Computed values

DFT-LDA gives B2 LaHg (remark: doubtful: it includes the strain energy of another functional's geometry) an enthalpy of formation of -0.56 eV per atom.
DFT (PBEsol) gives FeNi2Br6 (space group C2/m) (remark: doubtful: it includes the strain energy of another functional's geometry) an enthalpy of formation of -0.56 eV per atom.
PBE+D3(BJ) gives a two-dimensional crystal of monoclinic In3Se2S (space group #8) (1-layer slab) an enthalpy of formation of -0.46 eV per atom.
DFT (PBE) gives cubic YB12 (space group #225) (remark: doubtful: it includes the strain energy of another functional's geometry) an enthalpy of formation of -0.25 eV per atom.
DFT (PBEsol) predicts that rhombohedral InAl3O6 (space group #146) (remark: doubtful: it includes the strain energy of another functional's geometry) has an enthalpy of formation of -2.66 eV per atom.
WC gives rhombohedral MgHgSi2S6 (space group #146) an enthalpy of formation of -0.73 eV per atom.
SevenNet-l3i5 (machine-learned potential) gives Pd2SeTe (space group P-6m2) an enthalpy of formation of -0.31 eV per atom.
DFT (PBE) predicts that rhombohedral MoW2C3 (space group #155) has an enthalpy of formation of -0.21 eV per atom.
DFT-LDA predicts that monoclinic HfSnS2Se2 (space group #10) (remark: doubtful: it includes the strain energy of another functional's geometry) has an enthalpy of formation of -0.89 eV per atom.
PET-OMAD-S (machine-learned potential) predicts that GaSc2AlB2N6 (space group Cm) has an enthalpy of formation of -1.08 eV per atom.
PET-OMat-S (machine-learned potential) predicts that orthorhombic TiGeSi (space group #43) has an enthalpy of formation of -0.46 eV per atom.
SevenNet-l3i5 (machine-learned potential) gives monoclinic Ge2SiN4 (space group #11) an enthalpy of formation of -0.43 eV per atom.